First-principles data

r2SCAN+rVV10 gives the (1 0 0) orthorhombic SnTi3O8 surface in Cmmm a surface energy of 0.93 J/m^2.

r2SCAN predicts that the (100) surface of B2 YMg in Pm-3m has a surface energy of 1.03 J/m^2.

r2SCAN gives the (10-10) surface of Sc6Sn2O in P-3m1 a surface energy of 1.12 J/m^2.

r2SCAN predicts that the (0001) surface of Nb2In4C5 in R-3m has a surface energy of 0.32 J/m^2.

r2SCAN+rVV10 predicts that the (0 1 0) orthorhombic Sn3NaSe4 surface in Cmmm has a surface energy of 0.32 J/m^2.

r2SCAN gives the (110) surface of Mn2GaGe in P21 a surface energy of 1.13 J/m^2.

r2SCAN predicts that the (1 0 3) tetragonal FeSmSrO4 surface in I4mm has a surface energy of 1.23 J/m^2.

r2SCAN predicts that the (1 0 0) orthorhombic Al6Mn6Tm surface in Imm2 has a surface energy of 1.58 J/m^2.

r2SCAN gives the (001) surface of AgCd2InS4 in Cm (another cut) (remark: may be polar) a surface energy of 0.51 J/m^2.

r2SCAN gives the (110) surface of Nb3Bi in Pm-3n a surface energy of 1.85 J/m^2.

r2SCAN predicts that the (1 1 0) monoclinic WMg3O6 surface in P21/c has a surface energy of 1.29 J/m^2.

r2SCAN gives the (1 0 0) orthorhombic PdCuSbS3 surface in P212121 a surface energy of 0.41 J/m^2.

r2SCAN predicts that the (0 6 1) orthorhombic AlCo2B2 surface in Cmmm has a surface energy of 1.84 J/m^2.

r2SCAN gives the (0 0 1) tetragonal IrSr2O4 surface in I41/acd a surface energy of 0.68 J/m^2.

r2SCAN predicts that the (1 1 2) orthorhombic Ta2Ge surface in Pnma has a surface energy of 2.19 J/m^2.

r2SCAN gives the (11-23) surface of Ti3Co4Cu in R-3m a surface energy of 2.58 J/m^2.

r2SCAN gives the (0 0 1) tetragonal Pt7MgGe2 surface in I4/mmm a surface energy of 1.40 J/m^2.

r2SCAN+rVV10 gives the (2 0 -1) monoclinic Sb2Te3 surface in C2/m a surface energy of 0.24 J/m^2.

r2SCAN+rVV10 predicts that the (2 2 1) monoclinic Tc2ULa2 surface in C2/c has a surface energy of 1.27 J/m^2.

r2SCAN predicts that the (10-10) hexagonal OsScHo surface in P-62m has a surface energy of 1.27 J/m^2.

r2SCAN+rVV10 gives the (110) surface of ZnPo in F-43m a surface energy of 0.36 J/m^2.

r2SCAN gives the (1 1 0) face of naldrettite (Pd2Sb) a surface energy of 0.95 J/m^2.

r2SCAN predicts that the (1 0 0) orthorhombic AuPd2Ti2 surface in Cmcm has a surface energy of 2.01 J/m^2.

r2SCAN+rVV10 predicts that the (11-20) surface of Hg4ZnSe5 in R3m has a surface energy of 0.31 J/m^2.

r2SCAN gives the (1 0 1) tetragonal OsRb2O5 surface in I4mm a surface energy of 0.13 J/m^2.

r2SCAN gives the (0 1 1) monoclinic NpCuTe2 surface in P21/c a surface energy of 0.34 J/m^2.

r2SCAN predicts that the (1 0 3) tetragonal TcMo7 surface in P4/mmm has a surface energy of 3.19 J/m^2.

r2SCAN predicts that the (0 2 1) orthorhombic Zn5Au5Sr2 surface in Cmmm has a surface energy of 0.85 J/m^2.

r2SCAN+rVV10 predicts that the (11-1) surface of Ag2HgSiTeSe3 in Cm (remark: perhaps lowered by a distortion) has a surface energy of 0.39 J/m^2.

r2SCAN+rVV10 gives the (1 0 3) orthorhombic SnPbS3 surface in Pnma a surface energy of 0.42 J/m^2.

r2SCAN+rVV10 gives the (0 1 0) orthorhombic InYTe3 surface in Ama2 a surface energy of 0.09 J/m^2.

r2SCAN gives the (1 0 1) monoclinic V3ScO9 surface in P21/m a surface energy of 0.48 J/m^2.